Calculations on Hf2Au8Zn [C2/m, #12] with GGA-PBEsol yield a DOS within ~0.4 eV of E_F of 0.310 states/eV per atom.
Calculations on a neutral missing selenium atom (site 3 of 6) in ZrTiSe3Te [Pm, #6] (24-atom supercell) with r2SCAN+SOC yield a DOS within ~0.4 eV of E_F of 0.521 states/eV per atom.